First-principles data

LaGe (space group Cmcm) / HISS / calculated band gap 0.0 eV; vs measured: LaGe (Pnma): band gap 0 eV (metallic, no gap)
cubic NbNi4Al (space group F-43m) / HSE06 / volume 12 Å³/atom